| Crystal | Symmetry | System | Method | Remark | Result |
|---|---|---|---|---|---|
| diamond cubic Si | Fd-3m | Te on Si's site next to interstitial C, net spin 0 μB at charge +2 and 1 μB at charge +1 | r2SCAN | - | generalised configuration coordinate offset ΔQ between the +2 and +1 charge states 6.02 amu^½ Å; largest atomic displacement between the +2 and +1 charge states 0.59 angstrom |
| α-quartz SiO2 | P3_221 | Ge_Si-C_Si complex, spin state with total moment 1 μB for defect charge +1 and 0 μB for defect charge 0 | HSE06 | - | generalised configuration coordinate offset ΔQ between the +1 and 0 charge states 6.09 amu^½ Å; largest atomic displacement between the +1 and 0 charge states 0.75 angstrom |
| c-BN | - | B_i center, spin-polarized, total moment 0 μB at charge state +1 and 1 μB at charge state 0, not the lowest-energy structure but a metastable one at charge state 0 | HSE06 | - | generalised configuration coordinate offset ΔQ between the +1 and 0 charge states 0.82 amu^½ Å; largest atomic displacement between the +1 and 0 charge states 0.18 angstrom |
| HfZrO4 | Pc | Va_Zr-Va_O complex, O site, CN = 1 Hf + 2 Zr, ⟨d⟩ = 2.11 Å, M = 0 μB (q = 0) and 1 μB (q = -1) | HSE06 | one charge is never the lowest (negative U) | generalised configuration coordinate offset ΔQ between the 0 and -1 charge states 3.71 amu^½ Å; largest atomic displacement between the 0 and -1 charge states 0.51 angstrom |
| baddeleyite-type HfO2 | - | Cu_i-La_Hf complex, spin-polarized, total moment 0 μB at charge state 0 and 1 μB at charge state -1, not the lowest-energy structure but a metastable one at charge state 0 | HSE06 | one charge is never the lowest (negative U) | generalised configuration coordinate offset ΔQ between the 0 and -1 charge states 2.87 amu^½ Å; largest atomic displacement between the 0 and -1 charge states 0.21 angstrom |